## CuAlHfS4 in Imma, No. 74
r2SCAN results
Cu 3d electron count per atom (filled states): 9.7
DOS-weighted average of E − E_VBM over occupied Cu 3d states: -1.60 eV
Al 3p electron count per atom (filled states): 1.7
Hf 5d electron count per atom (filled states): 2.5
S 3p electron count per atom (filled states): 4.7
DOS-weighted average of E − E_VBM over occupied S 3p states: -3.57 eV

## Sr2(NO3)(OH)3 in P-62m, No. 189
r2SCAN results
N 2p electron count per atom (filled states): 1.8
DOS-weighted average of E − E_VBM over occupied N 2p states: -8.24 eV
H 1s electron count per atom (filled states): 0.3
DOS-weighted average of E − E_VBM over occupied H 1s states: -4.10 eV
O 2p electron count per atom (filled states): 4.8
DOS-weighted average of E − E_VBM over occupied O 2p states: -2.12 eV

## PdAg2F in P-6m2, No. 187
r2SCAN results
Pd 4d electron count per atom (filled states): 9.4
occupied Pd 4d band center relative to the Fermi level: -1.92 eV
Ag 4d electron count per atom (filled states): 9.9
occupied Ag 4d band center relative to the Fermi level: -3.56 eV
F 2p electron count per atom (filled states): 5.7
occupied F 2p band center relative to the Fermi level: -4.48 eV

## Y8Sn5P in I-4, No. 82
r2SCAN results
P 3p electron count per atom (filled states): 4.0
occupied P 3p band center relative to the Fermi level: -3.35 eV

## Cs2BaPb4 in Cmcm, No. 63
r2SCAN results
Pb 6p electron count per atom (filled states): 2.9
occupied Pb 6p band center relative to the Fermi level: -1.83 eV

## NiPtBi4 in P2/m, No. 10
r2SCAN+rVV10 results
Ni 3d electron count per atom (filled states): 8.9
occupied Ni 3d band center relative to the Fermi level: -1.94 eV
Pt 5d electron count per atom (filled states): 9.0
occupied Pt 5d band center relative to the Fermi level: -3.40 eV
Bi 6s electron count per atom (filled states): 1.9
occupied Bi 6s band center relative to the Fermi level: -10.90 eV

## KBaScF6 in P-31c, No. 163
r2SCAN results
F 2p electron count per atom (filled states): 5.7
DOS-weighted average of E − E_VBM over occupied F 2p states: -0.90 eV

## Zr5Ti7O24 in P2, No. 3
r2SCAN results
Zr 4d electron count per atom (filled states): 1.7
DOS-weighted average of E − E_VBM over occupied Zr 4d states: -3.31 eV
Ti 3d electron count per atom (filled states): 1.9
DOS-weighted average of E − E_VBM over occupied Ti 3d states: -3.15 eV
O 2p electron count per atom (filled states): 4.9
DOS-weighted average of E − E_VBM over occupied O 2p states: -2.32 eV

## PdCrTeO6 in P42nm, No. 102
r2SCAN results
Te 5p electron count per atom (filled states): 1.3
occupied Te 5p band center relative to the Fermi level: -7.45 eV
O 2p electron count per atom (filled states): 5.0
occupied O 2p band center relative to the Fermi level: -4.68 eV

## RbTl2MoBr6 in P21/c, No. 14
r2SCAN+U+rVV10 results
Rb 4p electron count per atom (filled states): 6.0
DOS-weighted average of E − E_VBM over occupied Rb 4p states: -9.96 eV
Tl 6s electron count per atom (filled states): 1.9
DOS-weighted average of E − E_VBM over occupied Tl 6s states: -3.66 eV
Tl 6p electron count per atom (filled states): 0.8
Mo 4d electron count per atom (filled states): 4.6

## YAl2Si2 in P-3m1, No. 164
r2SCAN results
Y 4d electron count per atom (filled states): 2.2
occupied Y 4d band center relative to the Fermi level: -3.04 eV
Al 3p electron count per atom (filled states): 1.9
occupied Al 3p band center relative to the Fermi level: -5.07 eV
Si 3p electron count per atom (filled states): 3.2
occupied Si 3p band center relative to the Fermi level: -3.59 eV

## Sc3Pd in Immm, No. 71
r2SCAN results
Sc 3d electron count per atom (filled states): 1.8
occupied Sc 3d band center relative to the Fermi level: -1.26 eV
Pd 4d electron count per atom (filled states): 9.3
occupied Pd 4d band center relative to the Fermi level: -3.78 eV